Al- and P-codoped o-HfO2 (Pca2₁), Al at 3.12% and P at 3.12% of the cation sublattice, stress-free, single Hf30AlPO64 special quasirandom structure, collective polarization reversal through the nonpolar tetragonal intermediate
functional: r²SCAN
remark: not checked against measurements; a more distorted form of the stress-free polar phase is lower; the tetragonal structure is distorted
energy barrier to polarisation reversal, ΔE_b: 50.9 meV per formula unit
energy of the polarization-reversed state with respect to the starting state, for a fixed dopant arrangement: -10.7 meV per formula unit
P_sp (half the switching charge along c): 42.2 μC/cm2

vacancy-compensated Sc-doped Pca2₁ Hf0.5Zr0.5O2, Sc on 12.5% of cation sites and vacancies on 3.12% of O sites, (111)-oriented film at +2% epitaxial strain, biaxial, one Hf14Zr14Sc4O62 special quasirandom structure, uniform switching through the Pbcm phase, oxygen ions passing through the cation planes
functional: GGA-PBEsol
remark: not checked against measurements; the polar phase is strongly distorted
energy barrier to polarisation reversal, ΔE_b: 139.8 meV per formula unit
energy of the polarization-reversed state with respect to the starting state, for a fixed dopant arrangement: -4.3 meV per formula unit
P_sp (half the switching charge along c): 80.8 μC/cm2

wurtzite-type GaN with beryllium substituted on 25% and zirconium on 25% of the cation sites, no applied stress, one quasirandom Ga24Be12Zr12N48 supercell, single-domain homogeneous reversal by way of the h-BN-type structure
functional: r²SCAN
remark: not checked against measurements
energy barrier to polarisation reversal, ΔE_b: 221.6 meV per formula unit
energy of the polarization-reversed state with respect to the starting state, for a fixed dopant arrangement: 17.7 meV per formula unit
P_sp (half the switching charge along c): 107.5 μC/cm2

wurtzite-type GaN with zinc substituted on 8.33% and hafnium on 8.33% of the cation sites, 0% biaxially strained (0001) film, disorder represented by a single Ga40Zn4Hf4N48 SQS, concerted polarization flip through the flat-layered hexagonal structure
functional: LDA
remark: not checked against measurements
energy barrier to polarisation reversal, ΔE_b: 450.5 meV per formula unit
energy of the polarization-reversed state with respect to the starting state, for a fixed dopant arrangement: 0.5 meV per formula unit
P_sp (half the switching charge along c): 130.0 μC/cm2

Mg-doped polar orthorhombic (Pca2_1) HfO2 with Mg on 3.12% of cation sites, compensating vacancies on 1.56% and uncompensated vacancies on 1.56% of the O sites, no applied stress, one quasirandom Hf31MgO62 supercell, single-domain homogeneous reversal, Pbcm-mediated, O crossing from one side of the cation planes to the other
functional: r2SCAN+rVV10
remark: not checked against measurements
energy barrier to polarisation reversal, ΔE_b: 158.8 meV per formula unit
energy of the polarization-reversed state with respect to the starting state, for a fixed dopant arrangement: 10.2 meV per formula unit
P_sp (half the switching charge along c): 66.7 μC/cm2

wurtzite AlN with 8.33% Y on the cation sublattice, (0001) epitaxial film, -2% biaxial strain, alloy modeled by one Al44Y4N48 SQS, polarization reversal of 48 formula units along the lowest path found without constraints
functional: LDA
remark: not checked against measurements
energy barrier to polarisation reversal, ΔE_b: 77.2 meV per formula unit